Computed values

a-InGaZnO<sub>4</sub> at a low density of 5.53 g/cm³, Zn atom (bonded to 4 O; 3.84 Å from the defect) at an O vacancy (charge +2; the missing O was bonded to 2 In and 1 Ga; nearest metals In at 2.1 Å, In at 2.5 Å, Ga at 2.6 Å, Ga at 3.2 Å and Zn at 3.6 Å) by LAK on r²SCAN geometries (remark: such values missed their lab check; a learned potential made the glass; includes a lasting rearrangement of the glass; the sign means little, as η is near 1) => zinc-67 quadrupolar coupling C_Q 17.6 MHz